DFT results

Calculations on the (0 1 0) face of In3Al2P3As2 [Cm, No. 8] (film thickness 6.1 Å) with HSE06@PBE yield an ionization energy of 5.65 eV. Calculations on an As substitutional on O (As_O) in Li8S3O [Pm-3m, No. 221] (1-in-4 replacement) with PBE yield a substitutional energy of 4.20 eV. Calculations on NaLiTa2O6 [R3] with PBE yield a hole effective mass (harmonic mean over directions) of 2.658 m_e. With WC, we obtain for an isolated sheet of Sb2Se2Te (in-plane strain εxx = εyy = -1.5%) (remark: doubtful) a CBM depth below vacuum of 4.71 eV. With HSE06, we obtain for ordered Sc0.5In0.5N [P4/mmm, No. 123] a computed band-gap energy of 1.67 eV. With HSE06@PBE, we obtain for a (001) film of NaCl (about 14 Å thick, with Li for the outermost Na) a computed band-gap energy of 6.26 eV. Calculations on a neutral Ge antisite on the Si site (Ge_Si) (site 1 of 5) in W3MoGeSi7 [Pmm2, No. 25] (pure-element reservoirs, 24-atom supercell) with PBEsol yield an E_form of 0.68 eV. With PBE, we obtain for a sheet of WMoO4 [Cm] (1 layer) a CBM depth below vacuum of 5.49 eV.